DFT results

r2SCAN with HSE06 band edges run on Ru3Ta/a-HfO2 (remark: a learned potential made the glass; doubtful) finished: ΦBp = 3.717 eV